Compound	Symmetry	Theory	Formation energy [eV/atom]
YSc3In2N6	Pmm2, #25	PET-OMat-S (machine-learned potential)	-1.2